Computed values

crystal; symmetry; system; method; distance from B to its nearest atom (in the bulk, charge 0) [Å]; Löwdin charge of B (in the bulk, charge 0) [e]; relaxation volume (in the bulk, charge 0) [Å³]
GaAs; F-43m, cubic; B substituting for Ga at the Ga core of a 90° Shockley partial, Burgers vector 1/6⟨112⟩, line along ⟨110⟩, glide plane (111), core structure: glide set, with the double-period reconstruction, one defect per 16.0 Å of line; r2SCAN meta-GGA; 2.17; -0.37; -21.4